Computed values

## InGaAs2, recoiling In atom, CuAu-ordered zinc blende structure, bonded to 4 As, 144-atom cell at 0 K, kicked along [1 0.68 -0.52], 62° from pointing at a bonded neighbour, on a line that passes 1.3 Å from the As atom 4.7 Å ahead, one trajectory after a recoil of 10.9 eV
r2SCAN molecular dynamics results
kinetic energy of the struck atom (at 75.52 fs): 3.52 eV
kinetic energy of the struck atom (at 116.37 fs): 1.21 eV
kinetic energy of the struck atom (at 168.87 fs): 0.29 eV
kinetic energy of the struck atom (at 251.37 fs): 0.14 eV
kinetic energy of the struck atom (at 371.37 fs): 0.13 eV
kinetic energy of the struck atom (at 558.87 fs): 0.06 eV

## tungsten disulfide, knocked-on tungsten atom, 2H stacking, CN = 6 (S), N = 150 atoms, T = 0 K, lattice from r2SCAN+rVV10, recoil tilted ~3° from [0001], 48° from the vector to a bonded atom, impact parameter b = 0.2 Å for the S 4.7 Å downrange, E<sub>PKA</sub> = 15.7 eV, single run
r2SCAN molecular dynamics results
kinetic energy of the struck atom (at 10.93 fs): 13.10 eV
kinetic energy of the struck atom (at 13.96 fs): 11.76 eV
kinetic energy of the struck atom (at 20.58 fs): 8.86 eV
kinetic energy of the struck atom (at 28.28 fs): 6.35 eV
kinetic energy of the struck atom (at 45.9 fs): 3.54 eV
kinetic energy of the struck atom (at 61.82 fs): 2.22 eV